Computed values

GGA-PBE run on Pd4Al3Si [R3], neutral Al-on-Si antisite, 32-atom cell finished: average outward displacement of the defect's nearest neighbors = 0.012 angstrom, maximum host-atom displacement = 0.051 angstrom
GGA-PBEsol run on chalcopyrite zinc tin diphosphide, neutral Zn-on-Sn antisite defect, cell size N_atoms = 32 finished: average outward displacement of the defect's nearest neighbors = -0.140 angstrom, maximum host-atom displacement = 0.142 angstrom
r²SCAN run on HfZrN2O [Cm], neutral Hf vacancy (site 1 of 3), 30-atom cell finished: average outward displacement of the defect's nearest neighbors = 0.229 angstrom, maximum host-atom displacement = 0.845 angstrom
GGA-PBEsol run on Sr₁₁In₃Al₄ [Fm3̄m], neutral In-on-Sr antisite defect (6-fold site), cell size N_atoms = 36 finished: average outward displacement of the defect's nearest neighbors = -0.078 angstrom, maximum host-atom displacement = 0.486 angstrom
rev-vdW-DF2 run on MoNbSe₄ [P6̄m2], neutral Se monovacancy (next to 3 Mo), cell size N_atoms = 24 finished: average outward displacement of the defect's nearest neighbors = -0.027 angstrom, maximum host-atom displacement = 0.040 angstrom
GGA-PBEsol run on Co₂ZrSi₂ [I4/mmm], neutral Co monovacancy, cell size N_atoms = 25 finished: average outward displacement of the defect's nearest neighbors = -0.252 angstrom, maximum host-atom displacement = 0.253 angstrom
GGA-PBEsol run on BST 50/50 [P4mm], neutral O monovacancy (site 3 of 4), cell size N_atoms = 30 finished: average outward displacement of the defect's nearest neighbors = 0.143 angstrom, maximum host-atom displacement = 0.177 angstrom
rVV10 run on AsSbSe3 [Pnma], neutral As vacancy, 40-atom cell finished: average outward displacement of the defect's nearest neighbors = -0.153 angstrom, maximum host-atom displacement = 0.552 angstrom
GGA-PBE run on BeZnSe₂ [P3m1], neutral Be-on-Zn antisite defect, cell size N_atoms = 36 finished: average outward displacement of the defect's nearest neighbors = -0.166 angstrom, maximum host-atom displacement = 0.175 angstrom
GGA-PBEsol run on platinum digermanide [Pnnm], neutral Pt monovacancy, cell size N_atoms = 24 finished: average outward displacement of the defect's nearest neighbors = -0.140 angstrom, maximum host-atom displacement = 0.202 angstrom
GGA-PBEsol run on Al₃GaSb₃Bi [Pmm2], neutral Sb-on-Bi antisite defect, cell size N_atoms = 32 finished: average outward displacement of the defect's nearest neighbors = -0.055 angstrom, maximum host-atom displacement = 0.056 angstrom
GGA-PBE run on Zn₂SSe [P3m1], neutral Se monovacancy (site 2 of 3), cell size N_atoms = 36 finished: average outward displacement of the defect's nearest neighbors = -0.295 angstrom, maximum host-atom displacement = 0.514 angstrom
GGA-PBE run on jadeite (NaAlSi₂O₆), neutral Na monovacancy, cell size N_atoms = 40 finished: average outward displacement of the defect's nearest neighbors = 0.029 angstrom, maximum host-atom displacement = 0.089 angstrom
GGA-PBEsol run on Sr₂HfRuO₆ [I4/m], neutral O monovacancy (6-fold site), cell size N_atoms = 30 finished: average outward displacement of the defect's nearest neighbors = -0.003 angstrom, maximum host-atom displacement = 0.121 angstrom
GGA-PBE run on hafnium(III) nitride [I4/mmm], neutral N monovacancy, +0.75% biaxial strain in the (001) plane, 32-atom supercell finished: average outward displacement of the defect's nearest neighbors = -0.011 angstrom, maximum host-atom displacement = 0.033 angstrom
GGA-PBE run on WReO₆ [P4/mmm], neutral O monovacancy (next to 2 Re), cell size N_atoms = 32 finished: average outward displacement of the defect's nearest neighbors = 0.081 angstrom, maximum host-atom displacement = 0.141 angstrom